DFT results

Task: estimate the r²SCAN result for Sr8MgIn2 (Immm, no. 71) (remark: metallic, and in good metals electrons carry most of the heat).
Answer: B/G ratio 1.57, longitudinal acoustic velocity 3.09 km/s, shear-wave speed c_s 1.81 km/s, average speed of sound 2.01 km/s, Debye temperature (Θ_D) 172 K and lower limit of lattice thermal conductivity 0.31 W/m·K

Q: What does r²SCAN give for rhombohedral potassium niobium oxide (R3m, no. 160)?
A: The B/G ratio is 3.02, the longitudinal acoustic velocity is 6.25 km/s, the shear-wave speed c_s is 2.99 km/s, the average speed of sound is 3.37 km/s, the Debye temperature (Θ_D) is 426 K and the lower limit of lattice thermal conductivity is 1.2 W/m·K.